First-principles data

trigonal Na₂IrF₆ (space group P3̄1m, No. 162), -0.5% biaxial strain parallel to (0001) / MACE-MPA-0 (machine-learned potential) / strain energy per atom: 0.144 meV atom⁻¹ / average in-plane normal stress (+ tensile, − compressive): -0.326 GPa